Calculated properties

| Crystal | Symmetry | Method | Incompressibility [GPa] |
|---|---|---|---|
| Mg5Te4S | P3m1 | r2SCAN+rVV10 | 41 |
| Zr7Ir3 | P63mc | r2SCAN meta-GGA | 123 |